Computed values

Ru(0001) (clean surface), C atom (bonded to 3 H and C) of intact adsorbed EtOH, adsorbate coverage of 0.99 per nm² by PBEsol ΔSCF on r2SCAN+rVV10 geometries (remark: not checked against measurements) → core-level C 1s binding-energy shift (relative to C bonded to 3 H and C in gaseous EtOH, after adding the adsorbate-free surface's work function) -1.06 eV
MoF₅ adsorbate on the mixed molybdenum/nitrogen termination of beta-Mo₂N(001) by rev-vdW-DF2 (remark: this method missed its lab check) → E_ads (negative if bound) -5.48 eV, formation energy relative to Mo(s), HF(g) and H₂(g) -6.10 eV
CH₃CHC(O)CCHCHC(a) → CH₃CC(O)CCHCHC(a) + H(a) on the Ir(111) facet by optB88-vdW//rev-vdW-DF2 (remark: not checked against measurements) → reaction energy with each species adsorbed separately 0.07 eV
bare TiN(100), tricarbonyl(trimethylenemethane)ruthenium adsorbed on a full inhibitor layer of butanethiol (bound by BuSH → C4H9S* + ½ H2; 5.6 per nm²), less one molecule per cell,, 1.78 nm² cell, gas at 10 Pa by transition-state theory on r2SCAN+rVV10 (remark: not checked against measurements; the reference layer relaxed to a lower form; with estimated vibrations) → log10 of the equilibrium fractional coverage of the molecular (non-dissociated) precursor state at 250 °C, ignoring its reactions -10.1
the gas-phase dissociation MeOCH2CH2OMe⁺ → CH2OMe⁺ + CH2OMe, parent molecule: 1,2-dimethoxyethane by ωB97M-V//ωB97X-D3(BJ) (remark: not checked against measurements) → dissociation energy (T = 0 K) 1.52 eV
mono-Cl-terminated Si(100)-(2×1) (one Cl bonded to each dimer atom), etch step (*Ge)SiCl3 + HCl(g) → *GeH + SiCl4(g) (HCl breaking the last Si-Ge back bond; once the site has reacted with 2 Cl2; Ge in place of two of the site's Si neighbours), 1.18 nm² supercell by transition-state theory on HSE06-D3(BJ)//r2SCAN+rVV10 (remark: r2SCAN+rVV10 missed its lab check on barriers; a higher saddle may lie on the way; a lower path may exist; includes the strain of a crowded layer; other bonds change too) → log10(rate/s⁻¹) per free site, from the gas at 1 Torr and 25 °C -7.8, log10(rate/s⁻¹) per free site, from the gas at 1 Torr and 250 °C -3.1, log10(rate/s⁻¹) per free site, from the gas at 1 Torr and 600 °C -0.5
gaseous GaO2⁺, triplet, cation of: gallium dioxide by PBE0-D3(BJ)//ωB97X-D3(BJ) (remark: the singlet is spin-contaminated, so the true gap is probably about twice this; a ground state's spin is unsure) → ΔE_elec(singlet − triplet) 0.01 eV
surface reaction SiHF₂* → SiHF* + F* on the Si-terminated PtSi(011) surface (axes b < a < c) by RPBE//rev-vdW-DF2 → intrinsic activation energy of the surface step, from the adsorbed reactant 0.86 eV
the gas-phase reaction Sn(NMe2)(OiPr)3 → Sn(OiPr)3 + NMe2 by ωB97M(2)//PBE0-D3(BJ) (remark: not checked against measurements) → bond dissociation enthalpy, ΔH_298 256.6 kJ mol⁻¹
non-crystalline InGaZnO₄, O atom (bonded to 3 Ga and 1 Zn; 3.10 Å from the defect) at an O vacancy holding two H (charge 0; as two H on metals; the missing O was bonded to 2 In, 1 Ga and 1 Zn; nearest metals Ga at 2.1 Å, In at 2.2 Å, Zn at 2.3 Å, In at 2.5 Å and Zn at 3.2 Å) by r2SCAN meta-GGA (remark: not checked against measurements; a learned potential made the glass; with the core hole its sign may differ) → initial-state ΔBE(O 1s) vs. the O mean in the defect-free film 0.26 eV, O 1s BE shift (initial state only, same atom, defective minus pristine) 0.05 eV
anatase-phase TiO₂ with 1 Al substituted for Ti and 1 H inserted interstitially in a cell of 16 formula units, lowest-energy configuration found, zero stress, space group P1, axes of the ideal anatase cell with a ≤ b by GGA-PBEsol (remark: the same calculation in r2SCAN+rVV10 missed its lab check) → a-axis soft-mode frequency 193 cm-1, frequency of the soft mode polarized along b 244 cm-1, soft-mode frequency ωs in the c direction 317 cm-1, soft-mode share of the a-axis lattice permittivity 0.16, Δε_soft/ε_ion along b 0.27, c-axis soft-mode contribution normalized to the c-axis ionic dielectric constant 0.14
ordered AlSb₀.₅As₀.₅ (space group No. 115), Mgᵢ defect, ordered alloy, elemental reference states for all atomic chemical potentials by HSE06 hybrid DFT (remark: a lower state may be missing; not checked against measurements) → E_form (EF at midgap) 0.88 eV, most stable charge state with the Fermi level at midgap 2 e, energy of formation for net charge +2 with the electron chemical potential at the VBM -0.49 eV, energy of formation for net charge +1 with the electron chemical potential at the VBM 0.63 eV, energy of formation for net charge 0 with the electron chemical potential at the VBM 1.95 eV
bare Mo(110) slab, reaction C2F3O* → CF3* + CO* at a full inhibitor layer of CF3COOH (bound by CF3COOH → C2OF3* + O* + ½ H2; 3.9 per nm²), surface cell area 1.54 nm² by transition-state theory on r2SCAN+rVV10 (remark: this method missed its lab check on layers' densities and losses; faster ways of decomposing weren't searched; the product can fall back, so it assumes a further step that takes 1 s; the products may lie far above their lowest places) → common logarithm of the net per-site reaction rate in s⁻¹ at 150 °C, competition from other reactions ignored -16.4, common logarithm of the net per-site reaction rate in s⁻¹ at 250 °C, competition from other reactions ignored -13.2, common logarithm of the net per-site reaction rate in s⁻¹ at 350 °C, competition from other reactions ignored -11.1, common logarithm of the net per-site reaction rate in s⁻¹ at 450 °C, competition from other reactions ignored -9.6
IrO2 (space group P42/mnm), W on Ir's site by r2SCAN meta-GGA (remark: not checked against measurements) → W impurity formation energy, referenced to bulk W and bulk Ir -3.58 eV
V_S point defect in a suspended GaS monolayer by dielectric-dependent range-separated hybrid r2SCAN → stable charge state at midgap Fermi level 0.00 e, stable charge state, max. 2 e, lowest thermodynamically stable charge state -2 e
gaseous Cu(OAc), name: (acetato)copper by binary-encounter-Bethe (BEB) theory on Hartree-Fock orbitals with an ωB97M-V threshold (remark: not checked against measurements; its ionization threshold is unsure; Hartree-Fock's electronic state may differ from DFT's) → total electron-impact ionization cross section at 10 eV 0.0706 Å², total electron-impact ionization cross section at 12 eV 0.267 Å², total electron-impact ionization cross section at 15 eV 0.929 Å², total electron-impact ionization cross section at 20 eV 2.68 Å², total electron-impact ionization cross section at 30 eV 5.67 Å², total electron-impact ionization cross section at 50 eV 8.69 Å²
α-cristobalite SiO2(101) with 4.9 single silanols per nm², etch step (*O)3Sn(OH) + HF(g) + H2O(g) → (*O)3SnF + H2O(g) + H2O(g) (HF replacing OH, with H2O as the proton's relay; Sn in place of the reacting Si atom), 1.63 nm² cell by r2SCAN+rVV10 (remark: this method missed its lab check on barriers; a barrierless path may exist; a higher saddle may lie on the way; a lower adsorbed state, with the proton already passed, may exist; the saddle covers only a later part of the step) → activation energy from the adsorbed state 0.33 eV, overall energy barrier (largest increase from any state to a subsequent one, including desorption) 1.65 eV
gaseous 1,2,4,5-C6H2F4, name: 1,2,4,5-tetrafluorobenzene by binary-encounter-Bethe (BEB) theory on Hartree-Fock orbitals with an ωB97M-V threshold (remark: not checked against measurements) → peak position of the electron-impact ionization cross section 100 eV
an extra Ru atom in amorphous GeSe2, charge +1, Fermi level at mid-gap, mean over cells' lowest sites by r2SCAN+rVV10 on r2SCAN geometries (remark: not checked against measurements; a learned potential made the glass; the guest binds to a flaw of the glass in some cells; an electronic state is unsure) → formation energy in the Ru-rich limit (bulk Ru reference) 0.08 eV, E_sol vs. isolated Ru atom -6.59 eV
monoclinic HfO2 (space group P21/c), vacancy of Hf, net spin 1 μB at charge -1 and 0 μB at charge -2, in a metastable form at charge -2 by HISS (remark: one charge is never the lowest (negative U); this method missed its lab check) → (-/2-) defect level above the top of the valence band 3.00 eV, (-/2-) defect level below the bottom of the conduction band 3.58 eV
hexagonal ZnO (P63mc) with Y substituting for 6.25% of the Zn atoms (2.6×10²¹ cm⁻³), neutral dopants in a periodic supercell, undoped r2SCAN lattice parameters, without SOC by LAK on r2SCAN geometries (remark: not checked against measurements) → free-electron density normalized to the dopant density (n/N_dop) 1
tetragonal (P42/nmc) Hf₀.₅Zr₀.₅O₂ doped with 6.25 at.% Sn (cation basis), zero external stress, random alloy modelled by one Hf₁₅Zr₁₅Sn₂O₆₄ SQS by DFT-LDA (remark: the same calculation in r2SCAN+rVV10 missed its lab check) → ΔE relative to the polar Pca2_1 phase 37.1 meV per formula unit
gas-phase dissociative ionization e⁻ + RhCp → Rh⁺ + Cp + 2 e⁻ by B2GP-PLYP-D3(BJ)//ωB97X-D3(BJ) (remark: not checked against measurements; an atom's spin-orbit lowering may be too small) → thermodynamic energy threshold E_thr at 0 K 10.63 eV
the gas-phase reaction Hf(MeCp)2Me(OMe) + NH3 → Hf(MeCp)2(NH2)(OMe) + CH4 by ωB97M(2)//PBE0-D3(BJ) (remark: not checked against measurements; the barrier from the reactants' complex may be much higher) → apparent enthalpy barrier of the single step at 298 K, relative to infinitely separated reactants 100.9 kJ mol⁻¹
[CrO₂F₃(OH)]²⁻ dissolved in water, singlet with a distorted octahedral ligand arrangement by ωB97M-V/SMD//B3LYP-D4 with no outer waters → E_HOMO -10.210 eV, LUMO energy level (E_LUMO, potentially a diffuse state) -1.126 eV, solvation energy from a continuum solvent model -901.7 kJ mol⁻¹, molecular dipole moment referenced to the center of mass 4.35 D
the reaction HCO* → CO* + H* on Al/Ir-terminated IrAl(110) by harmonic transition-state theory on RPBE//rev-vdW-DF2 → log10 of the rate constant of the forward reaction in s⁻¹ at 200 °C 6.9, log10 of the rate constant of the forward reaction in s⁻¹ at 300 °C 8.0, log10 of the rate constant of the forward reaction in s⁻¹ at 400 °C 8.9, 300 °C reverse rate constant per site at unit coverages, log10(k/s⁻¹) -5.4
amorphous 5:1:3 indium-gallium-zinc oxide, Zn atom (neighbours O at 1.96, 1.96 and 2.01 Å; nearest metal Zn at 2.65 Å; 1.84 Å from the defect) with the most spin in its sphere at an O vacancy (charge +1; the missing O was bonded to 3 In and 1 Zn; nearest metals Zn at 1.8 Å, In at 2.1 Å, In at 2.2 Å, In at 2.8 Å and Zn at 3.0 Å) by LAK on r2SCAN geometries (remark: a learned potential made the glass; it may ionize in a larger cell; this form is never the stable one in HSE06) → atomic s spin population ρs in the PAW sphere 0.059 electrons, p-projected spin density integrated over the atomic PAW sphere 0.046 electrons, d-orbital spin population in the atom's PAW sphere 0.001 electrons
(101̄0) surface of AlN with one NH₂ group on each outermost aluminum atom and one hydrogen atom on each outermost nitrogen atom, reaction N-AlMeCl* + NH2 → N-AlCl(CH2)* + NH3 (hydrogen abstraction by a radical; following N-H* + AlMe2Cl → N-AlMeCl* + CH4; the grafted Al is bonded to one N and one NH2 of the surface), cell area 0.93 nm² by HSE06-D3(BJ)//r2SCAN+rVV10 (remark: not checked against measurements) → reaction energy from separated reactants to separated products -0.47 eV, reaction energy from isolated reactants to adsorbed products (before desorption) -0.74 eV, gaseous product desorption energy 0.27 eV
atomic O adsorbed on GaN(0001), with H on three in four of the top Ga atoms, coverage 0.95 per nm², reacted: OH (with H from the surface, on Ga) by HSE06-D3//r2SCAN+rVV10 (remark: not checked against measurements; the slab has an unscreened polarization field; other products may be lower) → adsorption energy with surface reaction, referenced to the gas-phase molecule (exothermic negative) -5.66 eV
gas-phase dissociation InMe(acac) → In(acac) + CH3, acac: acetylacetonato by r2SCAN-D4//ωB97X-D3(BJ) (remark: not checked against measurements) → D_0 0.70 eV
single gas-phase pair of neutral Pd atoms, lowest-energy state found, classical scattering from the repulsive branch, as a function of c.m. collision energy by scalar-relativistic LDA (remark: not checked against measurements) → transport cross section at 100 eV 4.86 Å², transport cross section at 300 eV 3.16 Å², transport cross section at 1000 eV 1.83 Å², transport cross section at 3000 eV 1.01 Å²
CH₂NC(CH₂)N* → CH₂CN* + CH₂N* on Si-terminated NiSi₂(111) by optB88-vdW//rev-vdW-DF2 (remark: not checked against measurements) → reaction energy with each species adsorbed separately 0.38 eV